DFT results

1. AuInSn$_2$, film with its surfaces parallel to the (110) planes, approximately 7 Å thick, indexed in the ordered unit cell, with Ag on the outermost In sites: WC (remark: doubtful) work function φ 4.26 eV
2. rock-salt yttrium monobismuthide (110), film 6.6 angstroms in thickness: PBEsol work function φ 3.87 eV
3. rhombohedral BiNbC$_2$ in No. 160, atomically thin sheet, N = 4 layers: vdW-DF (remark: doubtful) work function φ 5.58 eV
4. tetragonal TiRhCoAl (110) in No. 99, film 4.2 angstroms in thickness: PBEsol work function φ 4.65 eV
5. orthorhombic AlW$_2$ (001) in No. 69, film 19.6 angstroms in thickness: BLYP work function φ 4.82 eV
6. orthorhombic Pt$_5$NiGe$_3$Si (010) in No. 38, film 6.9 angstroms in thickness: PBE work function φ 4.87 eV
7. hexagonal Fe$_3$Sn (0001) in No. 194, film 4.3 angstroms in thickness: PBEsol work function φ 4.59 eV
8. monoclinic PdNiSi$_2$ (001) in No. 11, film 17.8 angstroms in thickness: r²SCAN work function φ 4.68 eV